Crystal  Space group  Method  Result
ZrGaAlSi  I4/mmm  r²SCAN  V/N 16.6 Å³ per atom
ScAcO$_{3}$  Imma  r²SCAN  crystallographic density D$_{x}$ 7.66 g/cm3; formation energy ΔE$_{cp}$ relative to the most competing phases -90 meV/atom; cohesive energy (E$_{coh}$) 7.03 eV per atom